{"compound": "AgC4N3", "space_group": "Ima2", "method": "r2SCAN meta-GGA", "volume per atom [Å³/atom]": 15.6}